DFT results

According to WC, LaYNb4Ru6 (I4/mmm) (remark: doubtful: it includes the strain energy of another functional's geometry) has a mixing enthalpy with respect to P4/mmm YNb2Ru3 and P4/mmm LaNb2Ru3 of 15.21 meV atom⁻¹.